Calculated properties

| Formula | Symmetry | Functional | V/N [Å3/atom] |
|---|---|---|---|
| TiW5 | C2/m | HSE06 hybrid DFT | 15.7 |